First-principles data

Crystal & Symmetry & Case & Method & Remark & Result \\
\hline
barium disilicate & Pnma, No. 62 & at 600 K & r2SCAN meta-GGA & - & 50% quantile of the κL-weighted phonon frequency distribution 117 cm^-1; 90% quantile of the κL-weighted phonon frequency distribution 620 cm^-1 \\
Ta3AsP6O24 & R3 & - & r2SCAN meta-GGA & - & electron Fröhlich parameter αe 7.61; average energy of the polar longitudinal-optic modes 63 meV \\
ZnFe(O2)F5 & Imma, No. 74 & - & r²SCAN+U & - & ω_max 1626 cm^-1 \\
CuBeGaSe3 & Cm, No. 8 & at 300 K & r2SCAN meta-GGA & - & median MFP of heat-carrying phonons 160 nm; median phonon group velocity (heat-carrying modes) 2.5 km s⁻¹; median τ of heat-carrying phonons 51 ps \\
NiCrV4O12 & P1, No. 1 & - & r²SCAN+U & - & mean phonon frequency ⟨ω⟩ for Ni atoms 197 cm^-1; mean phonon frequency ⟨ω⟩ for Cr atoms 281 cm^-1; mean phonon frequency ⟨ω⟩ for V atoms 384 cm^-1; mean phonon frequency ⟨ω⟩ for O atoms 427 cm^-1 \\
hafnium zirconate & Cmmm, No. 65 & - & r2SCAN meta-GGA & - & 1D u_rms(Hf) at 0 K 0.028 Å; 1D u_rms(Zr) at 0 K 0.033 Å; 1D u_rms(O) at 0 K 0.055 Å \\
Hg2BeTe3 & Cmc21, No. 36 & - & r²SCAN+rVV10 and r²SCAN & - & largest squared electromechanical coupling factor for thickness-shear vibration 0.8 %; largest effective transverse piezoelectric coefficient of a clamped film 0.19 C m⁻²; energy harvesting figure of merit in the optimum orientation 0.2 GPa \\
CdZnO2 & Pna21, No. 33 & conduction electrons & HSE06 + SOC & - & Seebeck coefficient at 900 K and a carrier concentration of 1e+18 cm⁻³ -438 uV/K; Seebeck coefficient at 900 K and a carrier concentration of 1e+19 cm⁻³ -246 uV/K; Seebeck coefficient at 900 K and a carrier concentration of 1e+20 cm⁻³ -93 uV/K \\
Y2CoGa8 & P4/mmm, No. 123 & - & r2SCAN meta-GGA & - & ħω_p,a 5.8 eV; c-axis plasma frequency 3.2 eV \\
Ge5SeS4 & C2/m, No. 12 & - & r²SCAN + SOC & The undoped crystal's own electrons and holes change the coefficient by 10 μV/K or more up to 10¹⁸ per cm³ at 300 K, up to 10¹⁹ at 600 K and up to 10¹⁹ at 900 K, and the second set's often at heavier doping and lower temperature too. Those values hang on the gap, and on giving electrons and holes the same relaxation time. r2SCAN usually makes a gap too narrow. HSE06 gives these bands a gap of 0.14 eV & ni at room temperature 1.5e+18 cm^-3; ni at 600 K 6.9e+18 cm^-3; ni at 900 K 1.8e+19 cm^-3 \\
Ru2SbAs3 & Pm & - & r2SCAN meta-GGA & - & 1D u_rms(Ru) at 298 K 0.054 Å; 1D u_rms(Sb) at 298 K 0.060 Å; 1D u_rms(As) at 298 K 0.062 Å \\
half-Heusler VCoSn & F-43m & at 600 K & r2SCAN meta-GGA & - & upper cut-off frequency enclosing 50% of the integrated spectral thermal conductivity κ(ω) for 100 nm grains 94 cm^-1; upper cut-off frequency enclosing 90% of the integrated spectral thermal conductivity κ(ω) for 100 nm grains 236 cm^-1 \\
MgPtSc2O6 & R-3 & at 600 K & r2SCAN meta-GGA & - & median MFP of heat-carrying phonons 20 nm; median phonon group velocity (heat-carrying modes) 3.4 km s⁻¹; median τ of heat-carrying phonons 5.6 ps \\
jeppeite (potassium hexatitanate) & C2/m, No. 12 & at 300 K & r2SCAN meta-GGA & - & upper cut-off frequency enclosing 50% of the integrated spectral thermal conductivity κ(ω) for 100 nm grains 99 cm^-1; upper cut-off frequency enclosing 90% of the integrated spectral thermal conductivity κ(ω) for 100 nm grains 335 cm^-1 \\
CdSiN2 & Pna21, No. 33 & - & r2SCAN meta-GGA & - & ω_max 1018 cm^-1; frequency of the highest longitudinal optical (LO) mode at the Γ point 1018 cm^-1; phonon band center 464 cm^-1; Debye temperature from the mean phonon frequency 890 K; maximum phonon gap width Δω_max 115 cm^-1; phonon zero-point energy EZP 86.3 meV/atom \\
Fe3B7O14 & Cc & - & r²SCAN+U and HSE06 & - & elastic stiffness constant C11 325 GPa; elastic stiffness constant C12 102 GPa; elastic stiffness constant C13 62.9 GPa; elastic stiffness constant C22 325 GPa; elastic stiffness constant C23 68.0 GPa; elastic stiffness constant C33 219 GPa \\